Calculated properties

According to r2SCAN+rVV10, monoclinic La2IBr2 (C2/m) has a net spin moment of 0.03 Bohr magnetons per atom. According to r2SCAN, monoclinic ZrTiN (zirconium titanium nitride) (C2/m) has a color coordinate L* of 75, a redness (a*) of 0.00, a b* value of 4 and a CIELAB chroma C* of 4. According to r2SCAN + spin-orbit coupling, rhombohedral potassium hexafluoroaurate (KAuF6) (R-3m) has a r2SCAN-calculated gap including spin-orbit effects of 2.69 eV. At the r2SCAN+rVV10 level, Li2TlInCl6 (R-3) shows a VB1–VB2 splitting of 0.46 eV.